With TM, we obtain for monoclinic HgPb2S2I2 (space group C2/m) a theoretical VBM–CBM gap of 2.30 eV. With HSE06 hybrid DFT, we obtain for monoclinic GaCaI3 (space group C2/m) a theoretical VBM–CBM gap of 3.73 eV.